We ran HSE06-D3(BJ)//r2SCAN+rVV10 on the reaction Hf(NMe2)4 → HfC8H24N4(H)* (in which the surface's O-H bond parts, with what it took from the surface in brackets; Hf(NMe2)4 = tetrakis(dimethylamido)hafnium) on aminated monoclinic HfO2(001), with 3.8 bridging NH2 and 3.8 bridging OH per nm² (1.06 nm² cell) (remark: r2SCAN+rVV10 missed its lab check on barriers; crowded by its periodic images; the slab has a lower form) and found that its Ea from the adsorbed state is 0.37 eV and its transition-state energy relative to the separated reactants is -1.30 eV.
We ran r2SCAN+rVV10 on the reaction Ru(tmm)(CO)3 → Ru(tmm)(CO)2* + CO (Ru(tmm)(CO)3 = tricarbonyl(trimethylenemethane)ruthenium) at a full inhibitor layer of butanethiol (bound by BuSH + NH2* → C4H9S* + NH3; 3.4 per nm²) on (2×1)-reconstructed Si(100) with each dimer capped by one NH₂ and one H (NH₂ groups all on the same side of the row) (A = 1.18 nm² per cell) and found that its reacting Ru···C separation at the transition state is 3.28 Å, its reacting Ru···H separation at the transition state is 2.60 Å, its reacting Ru···Si separation at the transition state is 4.08 Å and its reacting Si···H separation at the transition state is 1.52 Å.
We ran r2SCAN+rVV10 on the reaction HfCp(NMe2)3 → Hf(C5H5)(NMe2)2* + NMe2* (HfCp(NMe2)3 = (cyclopentadienyl)tris(dimethylamido)hafnium) at a full inhibitor layer of (dimethylamino)dimethyl(octyl)silane (bound by SiMe2(nOct)(NMe2) → SiC11H26N* + CH3*; 1.3 per nm²) on bare W(110) slab (A = 1.48 nm² per cell) (remark: not checked against measurements; an unconfirmed saddle; the inhibitors move aside, over an unknown barrier) and found that its transition-state energy relative to the separated reactants is 0.92 eV, its Ea from the adsorbed state is 1.87 eV and its ΔETS = ETS(with inhibitor) − ETS(without inhibitor), best site on each surface is 3.89 eV.
When the reaction MoOCl4 → MoCl4* + O* on H-covered Ru(0001) (1 ML, fcc sites) (A = 1.01 nm² per cell) is calculated with rev-vdW-DF2//r2SCAN+rVV10 (remark: r2SCAN+rVV10 missed its lab check on barriers), the transition-state energy relative to the separated reactants is 0.95 eV.
We ran r2SCAN+rVV10 on the reaction C4H7O2* → C4H7O* + O* at a full inhibitor layer of butanoic acid (bound by nPrCOOH → C4H7O2* + ½ H2; 6.1 per nm²) on bare Cu(111) slab (A = 1.48 nm² per cell) (remark: this method missed its lab check on layers' densities and losses) and found that its Ea is 2.21 eV.
When MoCl5 adsorbed on a full inhibitor layer of 3-hexyne (bound by hexyne + H* → C6H11*; 2.8 per nm²) on w-CoO(0001) with a bridging OH density of 5.7 × 10¹⁴ cm⁻² (Co native oxide model) (1.40 nm² supercell, gas pressure 10 Pa) is calculated with transition-state theory on rev-vdW-DF2//r2SCAN+rVV10 (remark: not checked against measurements; the adsorbed precursor is ionized, so this holds only at about one per cell; this method nearly closes the oxide's gap; with estimated vibrations), the log10 of the equilibrium site occupancy (fraction of sites) by the intact molecule at 400 °C, neglecting reactions is -5.8.
When the reaction O-[C3H9Si]* + GaMe3 → O-GaMe2* + [C3H9Si]Me (GaMe3 = trimethylgallium) at a full inhibitor layer of (dimethylamino)trimethylsilane (bound by SiMe3(NMe2) + H* → SiC3H9* + C2H7N; 2.8 per nm²) on amorphous SiO2 with 4.1 OH per nm² (1.45 nm² cell, gas at 10 Pa) is calculated with transition-state theory on r2SCAN+rVV10 (remark: not checked against measurements; one patch of a glass that a learned potential made; the slab has a lower form; with estimated vibrations), the log10 of the pre-exponential factor for the reaction from the adsorbed state in s⁻¹ at 250 °C is 9.0 and the decadic logarithm of the rate coefficient in s⁻¹ for reaction out of the adsorbed state at 250 °C is -10.9.
When the reaction [C4H9S]* + WF6 → F* + [C4H9S]WF5 at a full inhibitor layer of butanethiol (bound by BuSH → C4H9S* + ½ H2; 5.6 per nm²), less one molecule per cell, on clean TiN(100) (A = 1.78 nm² per cell) is calculated with r2SCAN+rVV10 (remark: not checked against measurements; the reference layer relaxed to a lower form; the top may be a constrained point on the way into the layer), the transition-state energy relative to the separated reactants is 0.03 eV.
When the reaction Ru(cymene)* + H2 → Ru(H2)* + cymene on amorphous MoO3 with 4.1 OH per nm² (a model of molybdenum's native oxide), carrying the product of Ru(cymene)(chd) → Ru(cymene)* + chd (A = 1.46 nm² per cell) is calculated with HSE06-D3(BJ)//r2SCAN+rVV10 (remark: not checked against measurements; a lower path may exist; from a constrained structure, not a true saddle; one patch of a glass that a learned potential made; the precursor's own reaction is doubtful), the transition-state energy relative to the separated reactants is 0.59 eV.
When the reaction [C4H9S]* + HfCl4 → Cl* + [C4H9S]HfCl3 at a full inhibitor layer of butanethiol (bound by BuSH + OH* → C4H9S* + H2O; 5.8 per nm²) on hydroxylated hexagonal La2O3(0001), with 10.0 OH per nm² (1.20 nm² cell, gas at 10 Pa) is calculated with transition-state theory on HSE06-D3(BJ)//r2SCAN+rVV10 (remark: not checked against measurements; a higher saddle may lie on the way; from a constrained structure, not a true saddle; other bonds change too; the slab has a lower form; the surface has many forms, and lower ones may exist; with estimated vibrations), the log10(r_net / s⁻¹) per site at 150 °C, competing reactions neglected is -23.3, the log10(r_net / s⁻¹) per site at 250 °C, competing reactions neglected is -19.3 and the log10(r_net / s⁻¹) per site at 350 °C, competing reactions neglected is -16.6.
When the reaction MoO2Cl2 → MoOCl2(H)* + O* (in which the surface's Si-Ge bond parts, with what it took from the surface in brackets, with further changes of bonds) on OH/H-terminated Si₀.₅Ge₀.₅(100) (Si-OH and Ge-H on every dimer, alternating from side to side along the row) (A = 1.22 nm² per cell) is calculated with rev-vdW-DF2//r2SCAN+rVV10 (remark: r2SCAN+rVV10 missed its lab check on barriers; a lower, reacted state exists; one random arrangement of the alloy), the Ea from the adsorbed state is 0.78 eV.
We ran r2SCAN+rVV10 on the reaction [C6H5N]H* + Zr(NMe2)4 → [C6H5N]Zr(NMe2)3* + HNMe2 (Zr(NMe2)4 = tetrakis(dimethylamido)zirconium) at a full inhibitor layer of aniline (bound by aniline + OH* → C6H6N* + H2O; 2.3 per nm²), less one molecule per cell, on hydroxylated ZrO₂(-111) in the monoclinic phase, with 4.5 bridging OH/nm² (A = 1.33 nm² per cell) and found that its partial charge of the reacting H atom at the transition state from Bader analysis is 0.45 e and its partial charge of the reacting Zr atom at the transition state from Bader analysis is 2.49 e.
We ran r2SCAN+rVV10 on the reaction Hacac → C5H8O2* (in which its C bonds to the surface's N; Hacac = acetylacetone (enol)) on bare cubic TaN(100), distorted (1.54 nm² cell) (remark: a structure isn't fully relaxed; the ideal slab's distortion is peculiar to this cell) and found that its d(C–N) of the new bond in the product is 1.48 Å.
We ran transition-state theory on optB88-vdW//r2SCAN+rVV10 on the reaction RuCp2 → Ru(C5H5)* + C5H5* (RuCp2 = bis(cyclopentadienyl)ruthenium) on amorphous Al₂O₃ surface with 7.2 F atoms per nm² (1.11 nm² supercell, gas pressure 10 Pa) (remark: r2SCAN+rVV10 missed its lab check on sticking probabilities; a lower path may exist; a structure isn't fully relaxed; one patch of a glass that a learned potential made; the product can fall back, so it assumes a further step that takes 1 s; the slab has a lower form) and found that its log10(r_net / s⁻¹) per site at 150 °C, competing reactions neglected is -32.9, its log10(r_net / s⁻¹) per site at 250 °C, competing reactions neglected is -29.0, its log10(r_net / s⁻¹) per site at 350 °C, competing reactions neglected is -26.4 and its log10(r_net / s⁻¹) per site at 450 °C, competing reactions neglected is -24.5.
We ran transition-state theory on ωB97M-V//r2SCAN+rVV10 on bis(ethylcyclopentadienyl)ruthenium adsorbed on a full inhibitor layer of pinacolborane (bound by HBpin + H* → BC6H12O2* + H2; 1.7 per nm²), less one molecule per cell, on amorphous Si₃N₄ with 4.3 NH₂ and 4.3 NH per 100 Å² of surface (1.16 nm² supercell, gas pressure 10 Pa) (remark: not checked against measurements; one patch of a glass that a learned potential made; the slab has a lower form; with estimated vibrations) and found that its log10 of the equilibrium site occupancy (fraction of sites) by the intact molecule at 250 °C, neglecting reactions is -2.7.
When the reaction HfCl4 → HfCl3* + Cl* at a full inhibitor layer of butylphosphonic acid (bound by BuPO3H2 → PC4H10O3* + ½ H2; 4.8 per nm²) on bare Pt(111) slab (1.67 nm² supercell, gas pressure 10 Pa) is calculated with transition-state theory on rev-vdW-DF2//r2SCAN+rVV10 (remark: not checked against measurements; from a constrained structure, not a true saddle; the final products' energy is unknown; the inhibitors move aside, over an unknown barrier; with estimated vibrations), the log10(r_net / s⁻¹) per site at 150 °C, competing reactions neglected is -21.6, the log10(r_net / s⁻¹) per site at 250 °C, competing reactions neglected is -17.5 and the log10(r_net / s⁻¹) per site at 350 °C, competing reactions neglected is -14.7.